Simulation summary

orthorhombic Pd3Ca2Si5 (#72) / DFT-r2SCAN / total magnetic moment per atom: 0.00 Bohr magnetons per atom
monoclinic MnNa2O3 (#12) / r2SCAN+U / total magnetic moment per atom: 0.00 Bohr magnetons per atom
triclinic CuLi3B3O7 (#2) / DFT-r2SCAN / total magnetic moment per atom: 0.00 Bohr magnetons per atom
orthorhombic AlTi4N2 (#63) / DFT-r2SCAN / total magnetic moment per atom: 0.00 Bohr magnetons per atom
monoclinic Zr5HfN6 (#12) / DFT-r2SCAN / total magnetic moment per atom: 0.00 Bohr magnetons per atom
tetragonal Al3Ti4 (#139) / r2SCAN+rVV10 / total magnetic moment per atom: 0.00 Bohr magnetons per atom
MgZrO3 (R3c) / DFT-HSE06 / total magnetic moment per atom: 0.00 Bohr magnetons per atom
chalcopyrite ZnSiAs2 (I-42d) / DFT-r2SCAN / total magnetic moment per atom: 0.00 Bohr magnetons per atom